Computed values

| crystal | space group | functional | result |
|---|---|---|---|
| GeInSe3 | P-31m | HSE06 | calculated E_g^dir 1.83 eV |
| chalcopyrite BeN2Si | I-42d | r2SCAN | heat of formation -1.40 eV per atom |